Computed values

AsIn₂P [#123], (110) surface plane, film 11.1 angstroms in thickness / DFT (PBEsol) / vacuum work function 4.66 eV
Zr2Ta2WC5 [C2/m] / DFT (PBEsol) / calculated band gap Eg 0.00 eV